Calculated properties

Formula; Symmetry; System; Theory; Calculated Eg [eV]; experiment
HfVS4; -; sheet; MS2; 0.00; -
MoSeTe; #156; -; rev-vdW-DF2; 0.00; -
Cd2ZnS3; #156; -; PBE0@PBE; 2.97; -
InGa3Sb4; P-4m2; Pmm2 order; GGA-PBEsol; 0.00; Ga0.75In0.25Sb (alloy, F-43m): band gap = 0.5 eV (polycrystal, 300 K, electrical and optical)
GaAlPSb; #156; -; GGA-PBEsol; 0.30; -
YSc4GaN6; #65; under biaxial strain of -0.8% in the (010) plane; r²SCAN; 0.58; -
TiSiO4; #65; +4.5% [001] uniaxial strain; GGA-PBEsol; 1.04; -
Zr4CSb4; #139; -; HSE03; 0.00; -